Simulation summary

Li2VF6 (P42/mnm), neutral Li vacancy, 36-atom cell by N12-SX (remark: doubtful: the result may owe much to the strain of another method's geometry) → calculated widest band gap in the vicinity of the Fermi level 2.300 eV, calculated HOMO-LUMO gap 0.382 eV
HfFeGe (P4/nmm), (100) face, 9.6 Å thick film by PBEsol → magnetic moment 0.19 μB/atom
Zr$_4$TiIn$_5$ (P4/mmm), (110) face, 4.4 Å thick film by r2SCAN+SOC (remark: doubtful: it includes the strain energy of another functional's geometry) → surface formation energy 1.37 J m⁻²
ZrTe$_2$ (zirconium ditelluride) (P6$_3$mc) by r2SCAN+D3(BJ) → average volume per atom 31.5 Å3/atom
KGeCl$_3$ (potassium germanium trichloride) (P-1), neutral Cl-site vacancy (2-fold site), supercell of 30 atoms by HSE06 → calculated widest band gap in the vicinity of the Fermi level 2.339 eV, calculated HOMO-LUMO gap 1.972 eV, total spin magnetic moment of the cell 1 Bohr magnetons, maximum spin magnetic moment on a single atom 0.311 Bohr magnetons
BiSb3Ge2O10 (P1) by PBEsol → average volume per atom 14.3 Å3/atom
HgCd$_2$ (I4/mmm), (001) face, 17.3 Å thick film by TASK → electron work function 3.43 eV
SrRhO$_6$I (P312) by PBEsol → electron band mass 1.13 m0